Simulation summary

According to PBE+U, ilmenite-type cobalt titanium trioxide (+3% isotropic strain within the (10-10) plane) has a magnetization M of 0.6 μB/atom.